According to an optimally tuned hybrid (PBE-based, with a spin-orbit correction), NaIrS2 (R-3m) has a calculated E_g^dir − E_g (optimally tuned hybrid) of 0.10 eV.